{"compound": "InAlGa2As2Sb2", "space_group": "Pm, no. 6", "method": "DFT (LDA)", "mixing enthalpy with respect to Pm InGa3As2Sb2 and Pm InAl3As2Sb2 [meV/atom]": 2.317}
{"compound": "TiNbO4", "space_group": "Cmmm", "system": "(010) surface, 13.6 Å film", "method": "DFT-PBE", "WF [eV]": 4.42}
{"compound": "lithium metaniobate (LiNbO3)", "system": "(0001)-oriented film, ca. 9 Å thick, outermost lithium exchanged for potassium", "method": "HSE06@PBE", "E_vac − E_CBM [eV]": 0.43}
{"compound": "SbNbS4", "space_group": "P2/m, no. 10", "system": "2D sheet, 1L nanosheet", "method": "PBE+D3(BJ)", "density of states within about 0.2 eV of the Fermi energy [states/eV per atom]": 0.187}